{"formula": "BiScTe3", "sg": "R3m", "case": "sheet, 1 layer", "xc": "rev-vdW-DF2", "energy of cleavage [J m-2]": 0.38}
{"formula": "cubic Rb2PoBr6", "sg": "#225", "xc": "DFT-PBEsol", "GH [GPa]": 6.20, "VRH Young's modulus [GPa]": 15.97, "second-order elastic constant C11 [GPa]": 18.82, "second-order elastic constant C12 [GPa]": 9.38, "second-order elastic constant C44 [GPa]": 7.44}
{"formula": "monoclinic Sn2Ge7C3", "sg": "#8", "case": "silicon-on-carbon substitution (site 2 of 3), substitution level 1/9", "xc": "DFT (r2SCAN)", "DOS near EF (about ±0.4 eV) [states/eV per atom]": 0.066}
{"formula": "trigonal FeCo3Ni8", "sg": "#162", "case": "(10-10) face, 7.4 Å thin film", "xc": "hybrid DFT (HSE06)", "remark": "doubtful: it includes the strain energy of another functional's geometry", "surface formation energy [J m-2]": 1.73}